Simulation summary

Task: estimate the Boltzmann equation in PET-MAD, on a structure that the potential relaxed and DFT didn't result for monoclinic Cu₁₂Zn₆Ge₅TeSe₂₄ in C2 (temperature: 300).
Answer: fractional four-phonon scattering rate Γ4/Γ_tot of heat-carrying phonons at room temperature from the Boltzmann transport equation (BTE) using an ML interatomic potential 12.8 %, κ-weighted median phonon MFP (MLIP, BTE, 300 K) 62.0 nm, phonon thermal conductivity along a at room temperature from the BTE with MLIP force constants 2.01 W/(m K), lattice thermal conductivity κb at room temperature from BTE calculations with an ML potential 1.59 W/(m K) and lattice thermal conductivity along the c axis at room temperature (BTE, MLIP) 1.93 W/(m K)